{"formula": "Sn2GeAs4", "sg": "P2_1/m", "xc": "DFT (r2SCAN)", "E_form [eV/atom]": 0.2}
{"formula": "SnCO4", "sg": "Cc", "xc": "LAK", "remark": "doubtful: it includes the strain energy of another functional's geometry", "E_form [eV/atom]": -1.4}